amorphous InGaZnO4, O atom (bonded to 2 In and 2 Zn; 3.53 Å from the defect) at an O vacancy (charge 0; the missing O was bonded to 2 In, 1 Ga and 1 Zn; nearest metals Ga at 1.4 Å, In at 2.0 Å, Zn at 2.5 Å, In at 2.7 Å and Zn at 3.2 Å) by r2SCAN (remark: not checked against measurements; a learned potential made the glass; with the core hole its sign may differ) → initial-state ΔBE(O 1s) vs. the O mean in the defect-free film -0.27 eV, defect-induced initial-state shift in the O 1s binding energy of the same atom -0.03 eV